Calculated properties

r2SCAN-D4//ωB97X-D3(BJ) predicts that the gas-phase dissociative electron attachment e⁻ + W(iPr)F5 → WF5 + iPr⁻ (remark: not checked against measurements) has a reaction threshold energy from thermochemistry at 0 K of 2.40 eV.
binary-encounter-Bethe (BEB) theory on Hartree-Fock orbitals with an ωB97M-V threshold gives gaseous MoI5 (name: molybdenum pentaiodide) (remark: not checked against measurements; Hartree-Fock's electronic state may differ from DFT's) an ionization rate constant Kiz for Maxwellian electrons at Te = 2 eV of 1.6e-15 m³/s, an ionization rate constant Kiz for Maxwellian electrons at Te = 3 eV of 1.1e-14 m³/s, an ionization rate constant Kiz for Maxwellian electrons at Te = 5 eV of 6.2e-14 m³/s and an ionization rate constant Kiz for Maxwellian electrons at Te = 10 eV of 2.6e-13 m³/s.
HISS predicts that host Hf-O bond close to the interface of an amorphous HfO2 film on amorphous InGaZn4O7 (0.9 Å into the amorphous HfO2 from interface 1, total charge 0, reaction: Hf-O + H2 → Hf-H + H-O) (remark: one path at one site in one model; not checked against measurements) has a reverse energy barrier of 1.02 eV.
harmonic transition-state theory on rev-vdW-DF2 predicts that the reaction SiBr3* → SiBr2* + Br* on Si-terminated tetragonal MoSi2(112) (remark: this method missed its lab check on barriers; the saddle has no imaginary mode on a rigid slab; the saddle is mainly another motion than the bond's breaking) has a log10 of the forward rate coefficient in s⁻¹ at 200 °C of 11.2, a log10 of the forward rate coefficient in s⁻¹ at 300 °C of 11.3, a log10 of the forward rate coefficient in s⁻¹ at 400 °C of 11.5 and a log10 of the backward rate constant in site⁻¹ s⁻¹ at 300 °C and unit coverages of 7.4.
HSE06 on r2SCAN geometries predicts that an O atom (bonded to 1 Ga and 3 Zn; 3.01 Å from the defect) at an O vacancy holding one H (charge +1; as H on metal; the missing O was bonded to 1 In, 1 Ga and 1 Zn; nearest metals Ga at 2.0 Å, Zn at 2.3 Å, In at 2.7 Å, Zn at 3.3 Å and Zn at 3.5 Å) in amorphous indium gallium zinc oxide with an atomic ratio of In:Ga:Zn = 1:3:6 (remark: such values missed their lab check; a learned potential made the glass; includes a lasting rearrangement of the glass) has a ¹⁷O QCC (C_Q) of -1.57 MHz.
HSE06 on r2SCAN+rVV10 geometries predicts that TiO2 (rutile) ((100) film strained 25% of the way to the lattice of WO2, space group Pnnm) (remark: not checked against measurements) has a calculated energy band gap of 3.5 eV.
r2SCAN+rVV10 gives the reaction B-O + H2O → B-OH + H-O of one molecule with one B-O bond in Si30B8O72 model of borosilicate glass with four B for every 15 Si (at one 1.37 Å bond picked for a low product, with the attacked B bonded to 3 O, and the leaving O to 2 B at an angle of 130° to the bond, with the molecule beside it, before it reacts) (remark: the glass is a bond-switching model) a d(B–O) between the attacked and leaving atoms of 1.41 Å, a d(B–O) between the attacked atom and the O from the molecule of 1.72 Å, a d(O_molecule–H_transferred) of 0.97 Å and a distance between the leaving-group oxygen and the transferring hydrogen of 2.75 Å.
transition-state theory on ωB97M-V//r2SCAN+rVV10 gives tricarbonyl(1,3-cyclohexadiene)ruthenium adsorbed on methylated amorphous SiO2 (a model of SiOCH), with 2.8 Si-CH3 and 1.4 OH per nm² (1.45 nm² cell) (remark: not checked against measurements; one patch of a glass that a learned potential made; the slab may have a lower form) an Ea(molecular desorption, 250 °C) in the Arrhenius rate law of 0.58 eV, a log10 k_des (k_des in s⁻¹) for desorption of the intact molecule at 150 °C of 11.3 and a log10 k_des (k_des in s⁻¹) for desorption of the intact molecule at 250 °C of 12.7.
r2SCAN+rVV10 predicts that the etch step Cl2(g) → Cl (near the surface, with no covalent bond to it) + Cl (on a further Si), with none of the surface's bonds parted (the first reaction of Cl2 near the Si-Ge back bond of (*Ge)SiCl3; once the site has reacted with 2 Cl2; Ge in place of three of the site's Si neighbours) on Si(100)-(2×1), with one Cl on each dimer atom (1.18 nm² cell) (remark: not checked against measurements; includes the strain of a crowded layer; the product is barely a minimum) has an E(product) − E(separated reactants) of 1.02 eV.
r²SCAN predicts that the (Al_Zr–V_O) defect complex in HfZrO4 (HZO) [Pc] (polar orthorhombic phase, Hf and Zr in alternate (001) planes, charge +1, on the O site with 2 Zr at 2.04 to 2.16 Å and 1 Hf at 2.13 Å, atom: O with 1 Al at 1.90 Å, 1 Zr at 2.10 Å and 1 Hf at 2.19 Å, 1.9 Å from the defect) has a ground-state Bader charge of O of -1.44 e and a defect-induced change in the Bader charge on oxygen of -0.12 e.
LAK on r2SCAN geometries gives monoclinic β-Ga2O3 (C2/m) with 2.78% of the O atoms replaced by I (1.6×10²¹ cm⁻³) (periodic array of neutral dopants, site beside 3 Ga (1 of them tetrahedral), at the undoped r2SCAN lattice, no spin-orbit coupling) (remark: not checked against measurements) a calculated intrinsic band gap of the host material of 3.243 eV.
rev-vdW-DF2 gives Mg substituting for one Co atom at a depth of 2.1 Å in Al/Co-terminated CoAl(110) a z(Mg) − z(top atoms of clean surface) of -1.86 Å, an off-site relaxation distance of magnesium of 0.28 Å, a d_min(Mg–Al) of 2.58 Å, a d_min(Mg–Co) of 2.59 Å, a q_Bader(Mg) of 1.46 e and a maximum displacement of the host atoms of 0.39 Å.